Within scalar-relativistic r2SCAN, an isolated neutral B–Ca atom pair (lowest electronic state found, spin-unrestricted) is found to have an expectation value of S² (0.35 Å apart) of 0.75, an expectation value of S² (0.4 Å apart) of 0.75, an expectation value of S² (0.45 Å apart) of 0.75, an expectation value of S² (0.5 Å apart) of 0.75, an expectation value of S² (0.6 Å apart) of 0.76 and an expectation value of S² (0.7 Å apart) of 0.75.
an isolated neutral Al–Os atom pair (lowest electronic state found, spin-unrestricted) was studied in scalar-relativistic r2SCAN, where its expectation value of S² (1.2 Å apart) equals 0.76, its expectation value of S² (1.3 Å apart) equals 0.76, its expectation value of S² (1.4 Å apart) equals 1.25, its expectation value of S² (1.5 Å apart) equals 1.21, its expectation value of S² (1.6 Å apart) equals 3.78 and its expectation value of S² (1.8 Å apart) equals 3.83.
an isolated neutral Ca–Mo atom pair (lowest electronic state found, spin-unrestricted) was studied in scalar-relativistic r2SCAN, where its expectation value of S² (0.6 Å apart) equals 0.00, its expectation value of S² (0.7 Å apart) equals 0.00, its expectation value of S² (0.8 Å apart) equals 0.00, its expectation value of S² (0.9 Å apart) equals 0.00, its expectation value of S² (1 Å apart) equals 2.01 and its expectation value of S² (1.1 Å apart) equals 2.00.
an isolated neutral Te–Os atom pair (lowest electronic state found, spin-unrestricted) was studied in scalar-relativistic r2SCAN, where its expectation value of S² (0.4 Å apart) equals 0.00, its expectation value of S² (0.45 Å apart) equals 0.00, its expectation value of S² (0.5 Å apart) equals 2.00, its expectation value of S² (0.6 Å apart) equals 1.00, its expectation value of S² (0.7 Å apart) equals 2.01 and its expectation value of S² (0.8 Å apart) equals 2.01.
an isolated pair of neutral Be atoms (lowest electronic state found, spin-unrestricted) was studied in scalar-relativistic r2SCAN, where its expectation value of S² (0.05 Å apart) equals 2.01, its expectation value of S² (0.07 Å apart) equals 2.01, its expectation value of S² (0.1 Å apart) equals 2.01, its expectation value of S² (0.125 Å apart) equals 2.01, its expectation value of S² (0.15 Å apart) equals 2.01 and its expectation value of S² (0.2 Å apart) equals 2.01.
an isolated neutral Na–Lu atom pair (lowest electronic state found, spin-unrestricted) was studied in scalar-relativistic r2SCAN, where its expectation value of S² (0.6 Å apart) equals 0.00, its expectation value of S² (0.7 Å apart) equals 2.00, its expectation value of S² (0.8 Å apart) equals 1.00, its expectation value of S² (0.9 Å apart) equals 1.01, its expectation value of S² (1 Å apart) equals 1.01 and its expectation value of S² (1.1 Å apart) equals 1.01.
an isolated neutral Ar–Cs atom pair (lowest electronic state found, spin-unrestricted) was studied in scalar-relativistic r2SCAN, where its expectation value of S² (3.25 Å apart) equals 0.75, its expectation value of S² (3.5 Å apart) equals 0.75 and its expectation value of S² (3.75 Å apart) equals 0.75.
an isolated pair of neutral V and As atoms (lowest electronic state found, spin-unrestricted) was studied in scalar-relativistic r2SCAN, where its expectation value of S² (2 Å apart) equals 2.47.
Within scalar-relativistic r2SCAN, an isolated pair of neutral Cl and Xe atoms (lowest electronic state found, spin-unrestricted) is found to have an expectation value of S² (2 Å apart) of 0.75, an expectation value of S² (2.2 Å apart) of 0.75, an expectation value of S² (2.4 Å apart) of 0.75, an expectation value of S² (2.6 Å apart) of 0.75 and an expectation value of S² (2.8 Å apart) of 0.76.
Within scalar-relativistic r2SCAN, an isolated neutral Co–W atom pair (lowest electronic state found, spin-unrestricted) is found to have an expectation value of S² (0.3 Å apart) of 3.76, an expectation value of S² (0.35 Å apart) of 3.76, an expectation value of S² (0.4 Å apart) of 0.76, an expectation value of S² (0.45 Å apart) of 3.76, an expectation value of S² (0.5 Å apart) of 3.76 and an expectation value of S² (0.6 Å apart) of 8.75.
Within scalar-relativistic r2SCAN, an isolated neutral B–Kr atom pair (lowest electronic state found, spin-unrestricted) is found to have an expectation value of S² (1.5 Å apart) of 0.76, an expectation value of S² (1.6 Å apart) of 0.76, an expectation value of S² (1.8 Å apart) of 0.76, an expectation value of S² (2 Å apart) of 0.76, an expectation value of S² (2.2 Å apart) of 0.76 and an expectation value of S² (2.4 Å apart) of 0.76.
Within scalar-relativistic r2SCAN, an isolated neutral H–F atom pair (lowest electronic state found, spin-unrestricted) is found to have an expectation value of S² (0.25 Å apart) of 0.00, an expectation value of S² (0.3 Å apart) of 0.00, an expectation value of S² (0.35 Å apart) of 0.00, an expectation value of S² (0.4 Å apart) of 0.00, an expectation value of S² (0.45 Å apart) of 0.00 and an expectation value of S² (0.5 Å apart) of 0.00.
an isolated neutral Ne–Au atom pair (lowest electronic state found, spin-unrestricted) was studied in scalar-relativistic r2SCAN, where its expectation value of S² (0.25 Å apart) equals 0.75, its expectation value of S² (0.3 Å apart) equals 0.76, its expectation value of S² (0.35 Å apart) equals 0.76, its expectation value of S² (0.4 Å apart) equals 0.75, its expectation value of S² (0.45 Å apart) equals 0.76 and its expectation value of S² (0.5 Å apart) equals 0.76.
an isolated pair of neutral Hg and Pb atoms (lowest electronic state found, spin-unrestricted) was studied in scalar-relativistic r2SCAN, where its expectation value of S² (1.6 Å apart) equals 2.01, its expectation value of S² (1.8 Å apart) equals 2.01, its expectation value of S² (2 Å apart) equals 2.01, its expectation value of S² (2.2 Å apart) equals 2.01, its expectation value of S² (2.4 Å apart) equals 2.01 and its expectation value of S² (2.6 Å apart) equals 2.01.
Within scalar-relativistic r2SCAN, an isolated neutral Cd–Sb atom pair (lowest electronic state found, spin-unrestricted) is found to have an expectation value of S² (0.35 Å apart) of 3.76, an expectation value of S² (0.4 Å apart) of 3.76, an expectation value of S² (0.45 Å apart) of 3.76, an expectation value of S² (0.5 Å apart) of 1.75, an expectation value of S² (0.6 Å apart) of 0.75 and an expectation value of S² (0.7 Å apart) of 0.76.
an isolated neutral B–Mg atom pair (lowest electronic state found, spin-unrestricted) was studied in scalar-relativistic r2SCAN, where its expectation value of S² (0.7 Å apart) equals 3.76, its expectation value of S² (0.8 Å apart) equals 3.76, its expectation value of S² (0.9 Å apart) equals 3.76, its expectation value of S² (1 Å apart) equals 3.76, its expectation value of S² (1.1 Å apart) equals 3.76 and its expectation value of S² (1.2 Å apart) equals 3.76.
an isolated neutral Be–Hf atom pair (lowest electronic state found, spin-unrestricted) was studied in scalar-relativistic r2SCAN, where its expectation value of S² (1.6 Å apart) equals 0.00, its expectation value of S² (1.8 Å apart) equals 6.01, its expectation value of S² (2 Å apart) equals 2.87 and its expectation value of S² (2.2 Å apart) equals 2.77.
an isolated pair of neutral Te atoms (lowest electronic state found, spin-unrestricted) was studied in scalar-relativistic r2SCAN, where its expectation value of S² (0.8 Å apart) equals 2.01, its expectation value of S² (0.9 Å apart) equals 2.01, its expectation value of S² (1 Å apart) equals 2.02, its expectation value of S² (1.1 Å apart) equals 2.01, its expectation value of S² (1.2 Å apart) equals 2.01 and its expectation value of S² (1.3 Å apart) equals 2.01.
Within scalar-relativistic r2SCAN, an isolated neutral C–Hf atom pair (lowest electronic state found, spin-unrestricted) is found to have an expectation value of S² (0.5 Å apart) of 2.01, an expectation value of S² (0.6 Å apart) of 1.00, an expectation value of S² (0.7 Å apart) of 2.01, an expectation value of S² (0.8 Å apart) of 2.00, an expectation value of S² (0.9 Å apart) of 2.00 and an expectation value of S² (1 Å apart) of 2.00.
Within scalar-relativistic r2SCAN, an isolated pair of neutral Te and Pt atoms (lowest electronic state found, spin-unrestricted) is found to have an expectation value of S² (0.9 Å apart) of 0.00, an expectation value of S² (1 Å apart) of 0.00, an expectation value of S² (1.1 Å apart) of 0.00, an expectation value of S² (1.2 Å apart) of 2.01, an expectation value of S² (1.3 Å apart) of 2.01 and an expectation value of S² (1.4 Å apart) of 2.01.
Within scalar-relativistic r2SCAN, an isolated neutral P–K atom pair (lowest electronic state found, spin-unrestricted) is found to have an expectation value of S² (1.6 Å apart) of 0.00, an expectation value of S² (1.8 Å apart) of 0.00, an expectation value of S² (2 Å apart) of 0.00, an expectation value of S² (2.2 Å apart) of 2.01, an expectation value of S² (2.4 Å apart) of 2.01 and an expectation value of S² (2.6 Å apart) of 2.01.
Within scalar-relativistic r2SCAN, an isolated neutral He–Nb atom pair (lowest electronic state found, spin-unrestricted) is found to have an expectation value of S² (1.3 Å apart) of 8.75, an expectation value of S² (1.4 Å apart) of 8.75, an expectation value of S² (1.5 Å apart) of 8.75, an expectation value of S² (1.6 Å apart) of 8.75, an expectation value of S² (1.8 Å apart) of 8.75 and an expectation value of S² (2 Å apart) of 8.75.
an isolated pair of neutral Sc and Ru atoms (lowest electronic state found, spin-unrestricted) was studied in scalar-relativistic r2SCAN, where its expectation value of S² (0.6 Å apart) equals 0.76, its expectation value of S² (0.7 Å apart) equals 0.75, its expectation value of S² (0.8 Å apart) equals 0.75, its expectation value of S² (0.9 Å apart) equals 0.75, its expectation value of S² (1 Å apart) equals 0.75 and its expectation value of S² (1.1 Å apart) equals 0.75.
Within scalar-relativistic r2SCAN, an isolated neutral H–Ge atom pair (lowest electronic state found, spin-unrestricted) is found to have an expectation value of S² (0.05 Å apart) of 3.75, an expectation value of S² (0.07 Å apart) of 3.75, an expectation value of S² (0.1 Å apart) of 3.75, an expectation value of S² (0.125 Å apart) of 3.75, an expectation value of S² (0.15 Å apart) of 3.75 and an expectation value of S² (0.2 Å apart) of 3.75.
an isolated neutral S–Zn atom pair (lowest electronic state found, spin-unrestricted) was studied in scalar-relativistic r2SCAN, where its expectation value of S² (0.2 Å apart) equals 2.00, its expectation value of S² (0.25 Å apart) equals 2.00, its expectation value of S² (0.3 Å apart) equals 2.01, its expectation value of S² (0.35 Å apart) equals 2.01, its expectation value of S² (0.4 Å apart) equals 2.01 and its expectation value of S² (0.45 Å apart) equals 2.00.
Within scalar-relativistic r2SCAN, an isolated neutral H–Sb atom pair (lowest electronic state found, spin-unrestricted) is found to have an expectation value of S² (1.2 Å apart) of 2.01, an expectation value of S² (1.3 Å apart) of 2.01 and an expectation value of S² (1.4 Å apart) of 2.01.
Within scalar-relativistic r2SCAN, an isolated neutral Sc–Sn atom pair (lowest electronic state found, spin-unrestricted) is found to have an expectation value of S² (0.25 Å apart) of 1.37, an expectation value of S² (0.3 Å apart) of 0.75, an expectation value of S² (0.35 Å apart) of 3.75, an expectation value of S² (0.4 Å apart) of 3.76, an expectation value of S² (0.45 Å apart) of 3.76 and an expectation value of S² (0.5 Å apart) of 3.76.
Within scalar-relativistic r2SCAN, an isolated neutral Sc–Ta atom pair (lowest electronic state found, spin-unrestricted) is found to have an expectation value of S² (1.3 Å apart) of 1.01, an expectation value of S² (1.4 Å apart) of 1.01, an expectation value of S² (1.5 Å apart) of 1.01, an expectation value of S² (1.6 Å apart) of 1.01, an expectation value of S² (1.8 Å apart) of 2.04 and an expectation value of S² (2 Å apart) of 2.06.
an isolated neutral Lu–Tl atom pair (lowest electronic state found, spin-unrestricted) was studied in scalar-relativistic r2SCAN, where its expectation value of S² (1.6 Å apart) equals 2.02, its expectation value of S² (1.8 Å apart) equals 2.03, its expectation value of S² (2 Å apart) equals 2.06, its expectation value of S² (2.2 Å apart) equals 2.10, its expectation value of S² (2.4 Å apart) equals 2.12 and its expectation value of S² (2.6 Å apart) equals 2.12.
Within scalar-relativistic r2SCAN, an isolated neutral He–Ta atom pair (lowest electronic state found, spin-unrestricted) is found to have an expectation value of S² (0.1 Å apart) of 8.77, an expectation value of S² (0.125 Å apart) of 8.77, an expectation value of S² (0.15 Å apart) of 8.77, an expectation value of S² (0.2 Å apart) of 8.76, an expectation value of S² (0.25 Å apart) of 8.76 and an expectation value of S² (0.3 Å apart) of 8.76.
Within scalar-relativistic r2SCAN, an isolated neutral Ne–Ni atom pair (lowest electronic state found, spin-unrestricted) is found to have an expectation value of S² (0.15 Å apart) of 0.00, an expectation value of S² (0.2 Å apart) of 0.00, an expectation value of S² (0.25 Å apart) of 0.00, an expectation value of S² (0.3 Å apart) of 2.01, an expectation value of S² (0.35 Å apart) of 0.00 and an expectation value of S² (0.4 Å apart) of 0.00.
Within scalar-relativistic r2SCAN, an isolated neutral Ni–Ba atom pair (lowest electronic state found, spin-unrestricted) is found to have an expectation value of S² (0.3 Å apart) of 0.00, an expectation value of S² (0.35 Å apart) of 0.00, an expectation value of S² (0.4 Å apart) of 0.00, an expectation value of S² (0.45 Å apart) of 6.01, an expectation value of S² (0.5 Å apart) of 6.00 and an expectation value of S² (0.6 Å apart) of 1.01.